| Compound | Symmetry | System | Method | Remark | Result |
|---|---|---|---|---|---|
| Al₂MgO₄ spinel | - | Coᵢ defect | r²SCAN with HSE06 band edges | a lower state may be missing | lowest stable charge state -1 e |
| reaction Ru(Me-amd)2(CO)2(g) + 17/3 O3(g) → Ru(s) + 6 CO2(g) + 4 HCN(g) + 7 H2O(g) | - | Me-amd: N,N'-dimethylacetamidinate | RPBE//rev-vdW-DF2 | this method missed its lab check, putting depositions too far uphill | reaction energy without zero-point or thermal corrections -38.85 eV; thermodynamic driving force as ΔG of reaction at 200 °C, each gas at 1 bar -46.11 eV; thermodynamic driving force as ΔG of reaction at 300 °C, each gas at 1 bar -47.57 eV; thermodynamic driving force as ΔG of reaction at 400 °C, each gas at 1 bar -49.02 eV |
| O₃/a-Al₂O₃, clean amorphous surface | - | adsorbed as the whole molecule, 0.90 per square nanometre | r²SCAN+rVV10 | one small patch, and a learned potential made the glass | adsorbate charge state from Bader charge analysis (net charge, electron gain negative) -0.50 e; vacuum level shift ΔE_vac due to adsorption -0.22 eV; absolute Hirshfeld spin moment of the adsorbate 0.43 μ_B |
| α-cristobalite SiO₂(101) with a single-silanol density of 4.9 × 10^14 cm⁻² | - | etch step (*NH)3SiF + HF(g) + NH3(g) → (*NH)2SiF2 + *NH2 + NH3(g) (HF breaking the Si-N back bond, with NH3 as the proton's relay; NH in place of three of the site's O neighbours), periodic surface cell, 1.63 nm² in area | RPBE//r²SCAN+rVV10 | not checked against measurements | energy of reaction between the separated reactants and the separated products 0.11 eV; energy of reaction at the most favorable site found, from isolated reactants to desorbed products -0.31 eV; reaction energy from the separated reactants to the adsorbed products, before desorption -0.24 eV; energy of the desorbed gaseous product relative to its adsorbed state 0.35 eV |
| W | Im-3m | free-standing 1.12 nm thick (110) film, slab of 5 atomic layers, ordered N adlayer (7 atoms/nm²) on the top surface, 300 K, transport along [001] | r2SCAN | not checked against measurements | width-normalized ballistic conductance at ΔE_F = -0.2 eV 12.1 G₀/nm; width-normalized ballistic conductance at ΔE_F = -0.1 eV 12.3 G₀/nm; width-normalized ballistic conductance at ΔE_F = +0.1 eV 10.9 G₀/nm; width-normalized ballistic conductance at ΔE_F = +0.2 eV 10.5 G₀/nm |
| clean (110) facet of RuO₂ | - | ordered monolayer of the amine C4H11N (R-NH2 → RNH2*, R = butyl), areal density 5.1 nm⁻², 2-molecule supercell | rev-vdW-DF2 | this kind of calculation missed its lab check; r2SCAN+rVV10's magnetism here may be an artefact; such changes were mostly too negative; without spin, though the layer may be magnetic | work function change upon coating -2.83 eV |
| MoSi₂ | I4/mmm | vacancy-assisted palladium migration, replacing silicon, with a silicon-site vacancy as its partner | optB86b-vdW on r²SCAN geometries | not checked against measurements; may not be converged with the cell's size | impurity–vacancy binding energy (positive if attractive) 0.05 eV |
| wurtzite GaN with Ca on 25% of the cation sites and Nb on 12.5% of the cation sites | - | stress-free, one quasi-random Ga30Ca12Nb6N48 cell | PBEsol | not checked against measurements | unit-cell parameter a 3.358 Å; cell length c 5.395 Å |
| AsGa | - | Nb(Ga) defect, defect charge +1, spin moment 1 μ_B, phonon-electron scattering not included | r²SCAN + T-matrix and Boltzmann transport | this method missed its lab check on dopants that give free carriers; the defect's scattering is probably a little low; leaves out scattering by the defect's spin or reorientation; sensitive to a small gap between the defect's levels | lattice thermal conductivity (LTC) with 1 × 10^17 defects/cm^3 at room temperature 42.5 W/m·K; lattice thermal conductivity (LTC) with 1 × 10^18 defects/cm^3 at room temperature 41.9 W/m·K; κ_lat(300 K) at a defect concentration of 1×10¹⁹ cm⁻³ 37.7 W/m·K; lattice thermal conductivity at room temperature for a defect concentration of 1 × 10²⁰ cm⁻³ 23.7 W/m·K; 300 K lattice thermal conductivity at a defect density of 1E21 cm-3 9.40 W/m·K |
| a single S adatom on Ag(111) | - | - | r²SCAN+rVV10 | - | distance to the closest Ag atom at the transition state for the easiest surface hop 2.40 Å; adatom height at the transition state of the easiest hop, relative to the clean surface's outermost atom 1.72 Å; Bader charge at the saddle point for the most favorable hop -0.63 e; unsigned Hirshfeld spin moment of the adatom in the transition state for the easiest hop 0.00 μ_B |
| α-O₂Te | - | Ba(Te) defect | HSE06 | - | r_min(Ba–O), charge state q = 0 2.51 Å; Ba dopant offset from the lattice site at q = 0 0.65 Å; r_min(Ba–O), charge state q = -2 2.54 Å; Ba dopant offset from the lattice site at q = -2 0.64 Å |
| GaN | P6₃mc | recoiling Ga atom, B4 (wurtzite) structure, knock-on atom with 4 bonds to N, 192-atom box at 0 K, impulse tilted about 3° from one bond and directed towards its other end, 3° from aiming at a first neighbour, at 108° to the c axis, N atom at forward distance 1.9 Å and lateral offset 0.1 Å | r²SCAN molecular dynamics | - | peak kinetic energy of any non-PKA atom (11.9 eV recoil) 4.0 eV; peak kinetic energy of any non-PKA atom (14.3 eV recoil) 5.0 eV; peak kinetic energy of any non-PKA atom (17.2 eV recoil) 6.3 eV; peak kinetic energy of any non-PKA atom (20.6 eV recoil) 7.9 eV; peak kinetic energy of any non-PKA atom (24.8 eV recoil) 9.8 eV; peak kinetic energy of any non-PKA atom (27.1 eV recoil) 10.9 eV |
| electrode reaction [WO₂F₂(OH)₂]²⁻ + e⁻ ⇄ [WO₂F₂(OH)₂]³⁻ (aqueous) | - | - | PBE0-D3(BJ)/SMD//B3LYP-D4 with no outer waters and a literature proton hydration energy | the same calculation in ωB97M-V/SMD missed its lab check; the method's mean absolute error on like measurements is 0.38 V | standard electrode potential relative to the standard hydrogen electrode (SHE) -2.34 V |
| β-Ga₂O₃ | C2/m | Ca(Ga)–Liᵢ, charge +1, spin 1/2, on the Ga site with 6 O at a mean 2.00 Å, about C1 symmetry, nucleus: Ga with 4 O at 1.80 to 1.91 Å, 1.91 Å from the atom with the most spin | HSE06 | the isotropic part lacks core polarization | gallium-69 hyperfine parameter along the principal axis of weakest coupling -68.2 MHz; intermediate-magnitude principal value of the ⁶⁹Ga hyperfine tensor -72.6 MHz; ⁶⁹Ga A-tensor eigenvalue of largest magnitude -74.9 MHz |
| clean monoclinic ZrO₂(-111) surface | - | band of the Hf-Cl stretch of Cl bonded to Hf (one mode per cell) at the reacting site after the step HfCl3* → HfCl2* + Cl* (earlier: HfCl4 dissociates at its bond to Cl), computational cell 1.3 nm² in area | PBEsol | not checked against measurements; the product may have lower forms; less sure, as it couples to atoms that were held; rough, from few k-points | infrared intensity per cell, sum of the two in-plane polarizations 110 km/mol |
| Si–N bond cleavage by F⁻ in the silicon nitride cluster model SiF₃-NHSiF₃ in aqueous solution | - | 3 additional explicit H₂O, etchant at 1 mol L⁻¹, alternative pathway (associative) rather than the lowest found | ωB97M-V/C-PCM//B3LYP-D4 | this method missed its lab check; ωB97M-V's Si-N barriers are far below those from measured etch rates | ΔG‡(25 °C, largest rise from reactants or any earlier minimum) 57.7 kJ/mol |
| amorphous phase of In-Ga-Zn-O with 3:1:2 cation stoichiometry | - | O atom (bonded to 1 Ga and 3 Zn; 3.12 Å from the defect) at an O vacancy with one H 2.8 Å away (charge -1; as H on metal; the missing O was bonded to 1 In, 1 Ga and 2 Zn; the metals nearest to the vacant site are Ga at 1.5 Å, In at 1.8 Å, Zn at 2.7 Å, Zn at 2.9 Å and Zn at 3.0 Å) | r2SCAN | such values missed their lab check; a learned potential made the glass; it may ionize in a larger cell; metals trap two of the electrons, and in HSE06 such forms are almost never as stable as charge +1 | ¹⁷O C_Q -3.06 MHz; electric field gradient asymmetry parameter 0.86 |
| Ti(CH₂)(CH₃)* dissociating to Ti(CH₃)* + CH₂* on Si/Ti-terminated C54 TiSi₂(131) in the a < b < c axis convention | - | - | harmonic transition-state theory on optB88-vdW//rev-vdW-DF2 | the same calculation in rev-vdW-DF2 missed its lab check on barriers; the saddle has no imaginary mode on a rigid slab | log₁₀ of the forward rate constant k_f (s⁻¹) at 200 °C 5.3; log₁₀ of the forward rate constant k_f (s⁻¹) at 300 °C 6.5; log₁₀ of the forward rate constant k_f (s⁻¹) at 400 °C 7.3; log10 k_b (s⁻¹ per site, unit coverages) at 300 °C 10.6 |
| GaAs (space group F-43m) doped with Pb to 1.4×10²¹ cm⁻³ (6.25% substitution of Ga) | - | non-SOC calculation, ordered array of neutral impurities, host at its undoped r2SCAN lattice constants | TASK on r²SCAN geometries | not checked against measurements; its carriers are neither clearly free nor bound | total spin moment per impurity 0.83 μ_B; Pb local moment 0.13 μ_B; spin magnetic moment on the atoms coordinating Pb 0.35 μ_B |
| reaction Ti(CH3)Cl3* → Ti(CH2)Cl3* + H* on Al-terminated γ-TiAl(110) precovered with 8.8 Cl per nm² | - | slab area 1.37 × 10⁻¹⁴ cm² per cell | r²SCAN+rVV10//rev-vdW-DF2 | the same calculation in rev-vdW-DF2 missed its lab check on clean surfaces' barriers; the surface itself rearranges; the layer rearranges into a lower form than its reference; an adsorbed state may be short-lived; the layer has a lower arrangement that the search missed; counts from the reactant's rearranged layer; the search may have missed a lower arrangement of the layer; may include a further rebuilding of the surface; the layer is metastable; the slab's lower magnetic state isn't used | E_a from the adsorbed reactant 1.30 eV |
| 4H-SiC | P63mc | vanadium (V, which isn't a vacancy) on Si's site next to interstitial H, 4H polytype, charge 0, spin 1, on the quasi-cubic site of Si, about Cs symmetry, nucleus: Si with 4 C at 1.84 to 1.93 Å, 2.73 Å from the atom with the most spin, mean of 2 alike | HSE06 | the isotropic part lacks core polarization | ²⁹Si isotropic hyperfine coupling constant -18.7 MHz; axial spin-dipolar term b of the ²⁹Si A-tensor (A∥ = a_iso + 2b) -0.91 MHz |
| interstitial H near the interface of orthorhombic HfO2(100) on amorphous SiO2 | - | 6.1 Å into the orthorhombic HfO2 from interface 2, bonded to 1 O at charge +1, bonded to 2 Hf at charge -1 | HISS | one site in one model; its depth differs with its charge; the same calculation in HSE06 missed its lab check | CTL (+1/-1) relative to the o-HfO₂ VBM 4.66 eV |
| non-crystalline Ga-Zn oxide of metal composition Ga:Zn = 5:1 | - | O atom (neighbours Ga at 1.86 Å (which has 4 O), Ga at 1.90 Å (4 O), Ga at 1.94 Å (3 O); 2.88 Å from the defect) at an O vacancy with one H 2.2 Å away (charge -1; as H on metal; the missing O was bonded to 2 Ga and 1 Zn; the metals nearest to the vacant site are Ga at 1.6 Å, Ga at 1.7 Å, Zn at 2.4 Å, Ga at 3.0 Å and Ga at 3.1 Å) | HSE06 on r²SCAN geometries | such values missed their lab check; a learned potential made the glass; metals trap two of the electrons | ¹⁷O C_Q 5.76 MHz; electric field gradient asymmetry parameter 0.45 |
| W-site Li in amorphous W₃₆Si₁₄N₅₀ | - | mean across local environments, one per site | PBEsol on r²SCAN geometries | not checked against measurements; a learned potential made the glass; the glass settled further at some sites; sites were chosen for an easy hop of the host's atom | barrier to jump into a neighbouring W vacancy 0.36 eV |